Calculated properties

LDA on r2SCAN+rVV10 geometries gives a short-circuited capacitor of tetragonal P4mm PbTiO<sub>3</sub>(001) with Rh-terminated RhAl(001) electrodes (16 cation planes thick, ending in TiO2 below and PbO above, CsCl-type RhAl strained to fit the film, abrupt single-domain model, polarized toward the top interface) (remark: the same calculation in HSE06 missed its lab check; the electrode is strained by up to 7.8%) an electron injection barrier at the electrode from which the polarization points away of 0.75 eV, an E<sub>C</sub> − E<sub>F</sub> at the interface that the polarisation points towards of 0.48 eV, a hole SBH at the interface on the tail side of the polarization vector of 0.88 eV and a hole Schottky barrier height with polarization pointing toward the interface of 1.15 eV.

PBEsol with a finer k-mesh on r2SCAN+rVV10 geometries gives a short-circuited VN(111)/Hf<sub>0.5</sub>Zr<sub>0.5</sub>O<sub>2</sub>(001)/VN(111) capacitor with a polar Pca2_1 film and N-terminated electrodes (cation-ordered monodomain film of 8 cation layers, rocksalt VN electrodes strained to the film lattice, sharp interfaces, P relative to cubic fluorite) (remark: the same calculation in HSE06 missed its lab check; an electrode reconstructed; sensitive to spin) an electron injection barrier at the electrode from which the polarization points away of 1.69 eV, an E<sub>C</sub> − E<sub>F</sub> at the interface that the polarisation points towards of 2.64 eV, a hole SBH at the interface on the tail side of the polarization vector of 2.42 eV and a hole Schottky barrier height with polarization pointing toward the interface of 1.46 eV.

HSE06 band edges on the r2SCAN+rVV10 line-up gives a wurtzite-phase Al<sub>0.75</sub>Sc<sub>0.25</sub>N(0001) layer between two nickel (111) contacts held at the same potential (8 cation layers thick, ordered alloy with minority cations in zigzag chains, fcc Ni strained to match the film, abrupt interfaces, single domain) (remark: this method missed its lab check) an electron injection barrier at the electrode from which the polarization points away of 2.40 eV, an E<sub>C</sub> − E<sub>F</sub> at the interface that the polarisation points towards of 2.69 eV, a hole SBH at the interface on the tail side of the polarization vector of 2.65 eV and a hole Schottky barrier height with polarization pointing toward the interface of 2.37 eV.

LDA on r2SCAN+rVV10 geometries predicts that (0001)-oriented wurtzite Al<sub>0.67</sub>Sc<sub>0.33</sub>N between short-circuited (001)-oriented TiN electrodes (ferroelectric: 8 cation layers, single domain, ordering: zigzag minority-cation chains, electrodes: rock-salt TiN strained to the ferroelectric, interfaces: abrupt) (remark: the same calculation in HSE06 missed its lab check; the electrode is strained by up to 5.6%; a band edge is near the Fermi level in r2SCAN+rVV10, so carriers may spill into the film) has an electron injection barrier at the electrode from which the polarization points away of 0.92 eV, an E<sub>C</sub> − E<sub>F</sub> at the interface that the polarisation points towards of -0.02 eV, a hole SBH at the interface on the tail side of the polarization vector of 1.55 eV and a hole Schottky barrier height with polarization pointing toward the interface of 2.49 eV.

PBEsol on r2SCAN+rVV10 geometries gives a shorted capacitor of wurtzite GaN (0001) between B-ended ZrB2(0001) electrodes (8 cation planes thick, AlB2-type ZrB2 strained to fit the film, abrupt single-domain model) (remark: the same calculation in HSE06 missed its lab check; sensitive to the k-mesh; a band edge is near the Fermi level in r2SCAN+rVV10, so carriers may spill into the film; in GaN, electron barriers came out too high and hole barriers too low) an electron injection barrier at the electrode from which the polarization points away of -0.08 eV, an E<sub>C</sub> − E<sub>F</sub> at the interface that the polarisation points towards of 1.16 eV, a hole SBH at the interface on the tail side of the polarization vector of 1.96 eV and a hole Schottky barrier height with polarization pointing toward the interface of 0.72 eV.

RPBE on r2SCAN+rVV10 geometries gives an MFM capacitor at V = 0 (film: Pca21 Hf<sub>0.5</sub>Zr<sub>0.5</sub>O<sub>2</sub> (001), both electrodes: W (110)) (8 cation planes thick, ordered alloy, bcc W strained to fit the film, abrupt single-domain model, polarization counted from cubic fluorite, with 1/2 O removed and 1/2 N added for each outermost cation at its top interface, polarized away from the top interface) (remark: the same calculation in HSE06 missed its lab check) an electron injection barrier at the electrode from which the polarization points away of 1.49 eV, an E<sub>C</sub> − E<sub>F</sub> at the interface that the polarisation points towards of 1.70 eV, a hole SBH at the interface on the tail side of the polarization vector of 2.68 eV and a hole Schottky barrier height with polarization pointing toward the interface of 2.48 eV.

PBEsol with a finer k-mesh on r2SCAN+rVV10 geometries predicts that a shorted capacitor of tetragonal (P4mm) PbTiO3 (001) between Pt(001) electrodes (9 cation planes thick, ending in TiO2, fcc Pt strained to fit the film, abrupt single-domain model) (remark: the same calculation in HSE06 missed its lab check; the film is so thin that its interfaces distort its middle; a band edge is near the Fermi level in r2SCAN+rVV10, so carriers may spill into the film) has an electron injection barrier at the electrode from which the polarization points away of 0.60 eV, an E<sub>C</sub> − E<sub>F</sub> at the interface that the polarisation points towards of -0.01 eV, a hole SBH at the interface on the tail side of the polarization vector of 1.05 eV and a hole Schottky barrier height with polarization pointing toward the interface of 1.67 eV.

spin-polarized r2SCAN+rVV10 on geometries relaxed without spin gives a shorted capacitor of polar (Pca21) HfO2 (001) between CoAl(110) electrodes (8 cation planes thick, CsCl-type CoAl strained to fit the film, abrupt single-domain model, polarization counted from cubic fluorite) (remark: the same calculation in HSE06 missed its lab check; the electrode is strained by up to 7.3%) an electron injection barrier at the electrode from which the polarization points away of 1.75 eV, an E<sub>C</sub> − E<sub>F</sub> at the interface that the polarisation points towards of 2.77 eV, a hole SBH at the interface on the tail side of the polarization vector of 3.29 eV and a hole Schottky barrier height with polarization pointing toward the interface of 2.27 eV.

PBEsol with a finer k-mesh on r2SCAN+rVV10 geometries gives a CoSi<sub>2</sub>(110)/FE-Hf<sub>0.5</sub>Zr<sub>0.5</sub>O<sub>2</sub>(001) (Pca2_1)/CoSi<sub>2</sub>(110) junction at zero bias (short circuit) (8-cation-layer single-domain film, chemically ordered alloy, fluorite-type CoSi<sub>2</sub> electrodes strained to match it, atomically abrupt interfaces, cubic fluorite as the polarization reference) (remark: the same calculation in HSE06 missed its lab check) an electron injection barrier at the electrode from which the polarization points away of 1.37 eV, an E<sub>C</sub> − E<sub>F</sub> at the interface that the polarisation points towards of 1.47 eV, a hole SBH at the interface on the tail side of the polarization vector of 2.71 eV and a hole Schottky barrier height with polarization pointing toward the interface of 2.62 eV.

LDA on r2SCAN+rVV10 geometries gives an MFM capacitor at V = 0 (film: Pca21 Hf<sub>0.5</sub>Zr<sub>0.5</sub>O<sub>2</sub> (111), both electrodes: Ru (0001)) (thickness: 6 cation planes, alloy: ordered, electrodes: hcp Ru strained to the film, model: abrupt single-domain, P reference: cubic fluorite, top interface: +1/4 O per outermost cation, P direction: top to bottom) (remark: the same calculation in HSE06 missed its lab check) an electron injection barrier at the electrode from which the polarization points away of 1.59 eV, an E<sub>C</sub> − E<sub>F</sub> at the interface that the polarisation points towards of 1.71 eV, a hole SBH at the interface on the tail side of the polarization vector of 2.37 eV and a hole Schottky barrier height with polarization pointing toward the interface of 2.25 eV.

PBEsol with a finer k-mesh on r2SCAN+rVV10 geometries gives a wurtzite-phase Al<sub>0.86</sub>Sc<sub>0.14</sub>N(0001) layer between two molybdenum (111) contacts held at the same potential (8-cation-layer monodomain film, minority cations ordered in zigzag chains, sharp interfaces, bcc Mo electrodes strained to the film lattice) (remark: the same calculation in HSE06 missed its lab check; the electrode is strained by up to 5.8%) an electron injection barrier at the electrode from which the polarization points away of 1.44 eV, an E<sub>C</sub> − E<sub>F</sub> at the interface that the polarisation points towards of 1.20 eV, a hole SBH at the interface on the tail side of the polarization vector of 1.93 eV and a hole Schottky barrier height with polarization pointing toward the interface of 2.18 eV.

r2SCAN+rVV10 predicts that an MFM capacitor at V = 0 (film: Pca21 Hf<sub>0.5</sub>Zr<sub>0.5</sub>O<sub>2</sub> (001), both electrodes: Mo (110)) (8 cation planes thick, ordered alloy, bcc Mo strained to fit the film, abrupt single-domain model, polarization counted from cubic fluorite, with Ti in place of all the outermost cations at its top interface, polarized toward the top interface) (remark: the same calculation in HSE06 missed its lab check) has an electron injection barrier at the electrode from which the polarization points away of 1.77 eV, an E<sub>C</sub> − E<sub>F</sub> at the interface that the polarisation points towards of 1.99 eV, a hole SBH at the interface on the tail side of the polarization vector of 2.85 eV and a hole Schottky barrier height with polarization pointing toward the interface of 2.63 eV.

HSE06 band edges on the r2SCAN+rVV10 line-up gives a polar tetragonal (P4mm) BaTiO<sub>3</sub>(001) slab between the (001) faces of two short-circuited platinum electrodes (17 cation planes with BaO outermost, ε<sub>biaxial</sub> = -1%, Pt in the fcc structure strained to the film's in-plane cell, sharp-interface monodomain model) (remark: this method missed its lab check) an electron injection barrier at the electrode from which the polarization points away of 0.90 eV, an E<sub>C</sub> − E<sub>F</sub> at the interface that the polarisation points towards of 1.36 eV, a hole SBH at the interface on the tail side of the polarization vector of 2.48 eV and a hole Schottky barrier height with polarization pointing toward the interface of 2.02 eV.

HSE06 band edges on the r2SCAN+rVV10 line-up predicts that a wurtzite Al<sub>0.67</sub>Sc<sub>0.33</sub>N(0001) film sandwiched between Ru-terminated RuAl(001) electrodes under short-circuit conditions (single-domain ordered alloy film of 8 cation planes, less abundant cation in zigzag chains, atomically sharp contacts to CsCl-type RuAl strained to the film) (remark: this method missed its lab check; the electrode is strained by up to 5.5%) has an electron injection barrier at the electrode from which the polarization points away of 1.76 eV, an E<sub>C</sub> − E<sub>F</sub> at the interface that the polarisation points towards of 1.12 eV, a hole SBH at the interface on the tail side of the polarization vector of 2.31 eV and a hole Schottky barrier height with polarization pointing toward the interface of 2.94 eV.

HSE06 band edges on the r2SCAN+rVV10 line-up gives a short-circuited RuO<sub>2</sub>(100)/HfO<sub>2</sub>(001)/RuO<sub>2</sub>(100) capacitor with a polar Pca2_1 film and O-terminated electrodes (8 cation planes thick, rutile RuO2 strained to fit the film, abrupt single-domain model, polarization counted from cubic fluorite) (remark: this method missed its lab check; an electrode reconstructed; sensitive to spin) an electron injection barrier at the electrode from which the polarization points away of 4.50 eV, an E<sub>C</sub> − E<sub>F</sub> at the interface that the polarisation points towards of 2.79 eV, a hole SBH at the interface on the tail side of the polarization vector of 1.60 eV and a hole Schottky barrier height with polarization pointing toward the interface of 3.31 eV.

r2SCAN+rVV10 gives (0001)-oriented wurtzite AlN between short-circuited (110)-oriented RuAl electrodes (monodomain ferroelectric 8 cation layers thick, CsCl-type RuAl constrained to its in-plane lattice, abrupt interfaces) (remark: the same calculation in HSE06 missed its lab check; the electrode is strained by up to 6.2%; an electrode reconstructed) an electron injection barrier at the electrode from which the polarization points away of 2.66 eV, an E<sub>C</sub> − E<sub>F</sub> at the interface that the polarisation points towards of 3.00 eV, a hole SBH at the interface on the tail side of the polarization vector of 2.28 eV and a hole Schottky barrier height with polarization pointing toward the interface of 1.93 eV.

HSE06 band edges on the r2SCAN+rVV10 line-up gives a BaTiO<sub>3</sub>(001) thin-film capacitor (polar tetragonal P4mm phase) with TiN(001) electrodes at zero bias (short circuit) (16 cation planes thick, ending in TiO2 below and BaO above, rock-salt TiN strained to fit the film, abrupt single-domain model, polarized toward the top interface) (remark: this method missed its lab check; the electrode is strained by up to 6.1%; carriers spilled into the film in r2SCAN+rVV10, so barriers and fields reflect a pinned band edge, not the interface) an electron injection barrier at the electrode from which the polarization points away of 0.37 eV, an E<sub>C</sub> − E<sub>F</sub> at the interface that the polarisation points towards of 0.18 eV, a hole SBH at the interface on the tail side of the polarization vector of 2.96 eV and a hole Schottky barrier height with polarization pointing toward the interface of 3.15 eV.

HSE06 band edges on the r2SCAN+rVV10 line-up gives a shorted capacitor of monoclinic (P21/c) HfO2 (001) between Ti-ended TiN(111) electrodes (8 cation planes thick, clamped to the polar phase's lattice, twofold axis a along the polar phase's long axis, rock-salt TiN strained to fit the film, abrupt single-domain model) (remark: this method missed its lab check) a (φ<sub>n</sub>,top + φ<sub>n</sub>,bottom)/2 of 0.97 eV and a (Φ<sub>p</sub>,top + Φ<sub>p</sub>,bottom)/2 of 4.72 eV.

HSE06 band edges on the r2SCAN+rVV10 line-up gives an MFM capacitor at V = 0 (film: Pca21 Hf<sub>0.5</sub>Zr<sub>0.5</sub>O<sub>2</sub> (001), both electrodes: Ag (111)) (monodomain ordered-alloy ferroelectric 8 cation layers thick, fcc Ag constrained to its in-plane lattice, abrupt interfaces, polarization with respect to Fm-3m fluorite) (remark: this method missed its lab check) an electron injection barrier at the electrode from which the polarization points away of 2.27 eV, an E<sub>C</sub> − E<sub>F</sub> at the interface that the polarisation points towards of 2.50 eV, a hole SBH at the interface on the tail side of the polarization vector of 3.50 eV and a hole Schottky barrier height with polarization pointing toward the interface of 3.27 eV.

RPBE on r2SCAN+rVV10 geometries predicts that a shorted PbTiO<sub>3</sub> FeCAP (P4mm phase, (001) orientation) with RuO<sub>2</sub>-terminated SrRuO<sub>3</sub>(001) on both sides (17 cation layers, PbO-terminated, -1% biaxial strain, cubic perovskite SrRuO<sub>3</sub> strained to match the film, abrupt interfaces, single domain) (remark: the same calculation in HSE06 missed its lab check; sensitive to spin; carriers spilled into the film in r2SCAN+rVV10, so barriers and fields reflect a pinned band edge, not the interface) has an electron injection barrier at the electrode from which the polarization points away of 1.18 eV, an E<sub>C</sub> − E<sub>F</sub> at the interface that the polarisation points towards of -0.20 eV, a hole SBH at the interface on the tail side of the polarization vector of 0.56 eV and a hole Schottky barrier height with polarization pointing toward the interface of 1.94 eV.

r2SCAN+rVV10 predicts that a shorted capacitor of tetragonal (P4mm) BaTiO3 (001) between Rh-ended RhAl(001) electrodes (17 cation planes thick, ending in BaO, CsCl-type RhAl strained to fit the film, abrupt single-domain model) (remark: the same calculation in HSE06 missed its lab check; the electrode is strained by up to 5.7%) has an electron injection barrier at the electrode from which the polarization points away of 0.42 eV, an E<sub>C</sub> − E<sub>F</sub> at the interface that the polarisation points towards of 0.47 eV, a hole SBH at the interface on the tail side of the polarization vector of 1.80 eV and a hole Schottky barrier height with polarization pointing toward the interface of 1.76 eV.

RPBE on r2SCAN+rVV10 geometries gives a wurtzite-phase AlN(0001) layer between two tungsten (111) contacts held at the same potential (single-domain film of 8 cation layers, sharp interfaces, bcc W electrodes strained to the film lattice) (remark: the same calculation in HSE06 missed its lab check) an electron injection barrier at the electrode from which the polarization points away of 2.36 eV, an E<sub>C</sub> − E<sub>F</sub> at the interface that the polarisation points towards of 2.18 eV, a hole SBH at the interface on the tail side of the polarization vector of 1.97 eV and a hole Schottky barrier height with polarization pointing toward the interface of 2.16 eV.

RPBE on r2SCAN+rVV10 geometries predicts that a polar tetragonal (P4mm) BaTiO<sub>3</sub>(001) slab between the (001) faces of two short-circuited aluminum electrodes (17 cation planes thick, ending in BaO, fcc Al strained to fit the film, abrupt single-domain model) (remark: the same calculation in HSE06 missed its lab check; an electrode reconstructed; sensitive to spin; carriers spilled into the film in r2SCAN+rVV10, so barriers and fields reflect a pinned band edge, not the interface; rough, as the potential in the film isn't linear) has an electron injection barrier at the electrode from which the polarization points away of -0.39 eV, an E<sub>C</sub> − E<sub>F</sub> at the interface that the polarisation points towards of -0.41 eV, a hole SBH at the interface on the tail side of the polarization vector of 2.25 eV and a hole Schottky barrier height with polarization pointing toward the interface of 2.27 eV.

HSE06 band edges on the r2SCAN+rVV10 line-up predicts that WZ AlN(0001) between (0001)-oriented ruthenium plates with no voltage across them (6 cation planes thick, hcp Ru strained to fit the film, abrupt single-domain model) (remark: this method missed its lab check; the film is so thin that its interfaces distort its middle; sensitive to the k-mesh) has an electron injection barrier at the electrode from which the polarization points away of 3.14 eV, an E<sub>C</sub> − E<sub>F</sub> at the interface that the polarisation points towards of 3.29 eV, a hole SBH at the interface on the tail side of the polarization vector of 2.53 eV and a hole Schottky barrier height with polarization pointing toward the interface of 2.38 eV.